DFT results

According to DFT (r2SCAN), Nd3O7Re (Cmcm) has a mean Bader basin volume (Nd) of 16.3 Å³, a mean Bader basin volume (Re) of 10.3 Å³ and a mean Bader basin volume (O) of 13.6 Å³.

According to r2SCAN+rVV10, CaHfSb3Zn (P21/m) has a resistivity times mean free path along worst axis of 67.4 ×10⁻¹⁶ Ω m².

At the r2SCAN+rVV10 level, S2SnTe3Y6 (C2/m) shows an elastic constant (C44) of 59.4 GPa, an elastic constant (C55) of 60.4 GPa, an elastic constant (C66) of 43.4 GPa, an elastic constant (C15) of -24.9 GPa, an elastic constant (C25) of 24.3 GPa and an elastic constant (C35) of -0.1 GPa.

At the r2SCAN+rVV10 level, As2SbSn4 (I-42m) shows an elastic constant (C11) of 65.4 GPa, an elastic constant (C12) of 42.1 GPa, an elastic constant (C13) of 26.4 GPa, an elastic constant (C33) of 45.0 GPa, an elastic constant (C44) of 2.9 GPa and an elastic constant (C66) of 10.3 GPa.

At the DFT (r2SCAN) level, S5Sm2Th (Pnma) shows a bulk over shear modulus of 1.89, a longitudinal sound speed of 4.59 km/s, a transverse sound speed of 2.56 km/s, a mean sound speed of 2.85 km/s, a Debye temperature of 298 K and a minimum lattice thermal conductivity of 0.67 W/(m K).

According to DFT (r2SCAN), Cs4F12KMg3 (Im-3m) has a Curie temperature of 30 K, a mean field temperature of 38 K, a Curie Weiss temperature of 38 K and a magnon bandwidth of 387 meV.

At the hybrid DFT (HSE06) level, BeCrCs2Se4 (Fddd) shows a calculated least direct gap of 1.51 eV.

At the DFT (r2SCAN) level, La2BeGa2O7 (P-421m) shows an electrons per atom (filled shells, Ga 4p) of 0.7, a band centre from the valence band top (filled shells, Ga 4p) of -2.84 eV, an electrons per atom (filled shells, O 2p) of 4.9 and a band centre from the valence band top (filled shells, O 2p) of -1.74 eV.

At the DFT (r2SCAN) level, AgCr2O8Y (I-4m2) shows a bulk modulus of 98 GPa.

At the DFT (r2SCAN) level, CrPd3Ti4 (P4/mmm) shows a site moments (Cr) of 1.78 μB.

According to DFT (r2SCAN), Ca3Ga4 (Immm) has a states at the Fermi level of 0.53 per eV per atom.

At the DFT (r2SCAN) level, CoPt2Zr (P4/mmm) shows a unscreened plasma energy of free electrons of 2.94 eV, a least unscreened plasma energy over polarisations of 2.55 eV, a lowest plasmon of 13.43 eV, a sunlight absorbed by an opaque piece of 42 %, a daylight through a 10 nm film of 12 % and a width of hyperbolic range of 0.00 eV.

According to hybrid DFT (HSE06), Mg2NiO8Ta2 (C2/c) has a calculated band gap of 4.92 eV.

At the r2SCAN+rVV10 level, AuSTe2Y4 (P2/m) shows an elastic constant (C11) of 119 GPa, an elastic constant (C12) of 41.0 GPa, an elastic constant (C13) of 51.5 GPa, an elastic constant (C22) of 119 GPa, an elastic constant (C23) of 53.8 GPa and an elastic constant (C33) of 104 GPa.

According to DFT (r2SCAN), La2MgRh4Si3 (P-4m2) (remark: metallic, and in good metals electrons carry most of the heat) has a bulk over shear modulus of 3.73, a longitudinal sound speed of 5.01 km/s, a transverse sound speed of 2.23 km/s, a mean sound speed of 2.51 km/s, a Debye temperature of 285 K and a minimum lattice thermal conductivity of 0.77 W/(m K).

According to DFT (r2SCAN), NNb (P-62m) has a formation energy of -1.34 eV per atom. Experiment gives NNb (hexagonal) a formation enthalpy of -1.21 eV/atom (298 K).

According to DFT (r2SCAN), HfPtCu4 (F-43m) has a field gradient Vzz (Hf) of 0.00 ×10²¹ V/m², a field gradient Vzz (Pt) of 0.00 ×10²¹ V/m², a field gradient Vzz (Cu) of -1.98 ×10²¹ V/m², a field gradient's asymmetry (Cu) of 0.00, a quadrupole coupling size (Cu) of 10.5 MHz and a highest NQR line (Cu) of 5.26 MHz.

At the DFT (r2SCAN) level, the 99Ru Mössbauer spectrum of RuCu5Zn6 (Immm) shows an isomer shift against Ru metal (Ru) of -0.53 mm/s, a quadrupole coupling (Ru) of -0.21 mm/s, a field gradient Vzz (Ru) of -2.72 ×10²¹ V/m² and a field gradient's asymmetry (Ru) of 0.61.

At the DFT (r2SCAN) level, La5Pt2In (I4/mcm) shows a states at Fermi level with spin-orbit coupling of 0.86 per eV per atom.

At the DFT (r2SCAN) level, Pd4Pt2Sr (I4/mmm) shows a colour CIELAB (L*) of 80, a colour CIELAB (a*) of -2, a colour CIELAB (b*) of 7 and a colour CIELAB (C*) of 7.

At the DFT (r2SCAN) level, GaMn5V4 (P4/mmm) shows a formation energy of -0.25 eV per atom.

According to DFT (r2SCAN), Zr6FeZn5 (Immm) has a states at the Fermi level per eV per atom of its element (Zr 4d) of 0.88, a states at the Fermi level per eV per atom of its element (Fe 3d) of 0.74 and a states at the Fermi level per eV per atom of its element (Zn 3d) of 0.011.

According to r2SCAN+U, Ba4CrO12Sn3 (Im-3m) has a quadrupole coupling size (Cr) of 31.6 MHz, a highest NQR line (Cr) of 15.8 MHz, a field gradient Vzz (Sn) of 3.77 ×10²¹ V/m² and a field gradient's asymmetry (Sn) of 0.04.

At the r2SCAN+rVV10 level, CTe5Zr4 (C2/m) shows an absorption of a small sphere in water (400 to 700 nm) of 13 μm²/μm³ and an absorption of a small sphere in water (700 to 1350 nm) of 7.1 μm²/μm³.

According to DFT (r2SCAN), AgHf4Ir (P4/mmm) has a permittivity at 633 nm (ε1) of 4.8 and a permittivity at 633 nm (ε2) of 20.

According to r2SCAN+rVV10, S8SbTi3 (R-3m) has a plasma frequency of 1.59 eV, a rms Fermi velocity of 2.86 ×10⁵ m/s, a resistivity times mean free path of 59.4 ×10⁻¹⁶ Ω m², a lowest plasma frequency of 0.21 eV, a highest plasma frequency of 1.95 eV and a resistivity times mean free path along best axis of 40.0 ×10⁻¹⁶ Ω m².

According to DFT (r2SCAN), La5YMg6 (Cmmm) has a site moments (Y) of -0.07 μB.

At the DFT (r2SCAN) level, Sc2Pt4GaSi3 (P-4m2) shows a states at Fermi level with spin-orbit coupling of 0.48 per eV per atom.

According to DFT (r2SCAN), ZrMn3 (P1) has a formation energy of -0.08 eV per atom.

At the r2SCAN+rVV10 level, CrTiTe4 (C2/m) shows a site moments (Cr) of 2.96 μB and a site moments (Ti) of 0.04 μB.

According to hybrid DFT (HSE06), Al5CuTe8 (F-43m) has a calculated least direct gap of 1.00 eV, a calculated band gap with spin-orbit coupling of 0.65 eV and a calculated least direct gap with spin-orbit coupling of 0.70 eV.

At the DFT (r2SCAN) level, HfLi2Pd2 (I4/mmm) shows a permittivity at 633 nm (ε1) of -4.6 and a permittivity at 633 nm (ε2) of 11.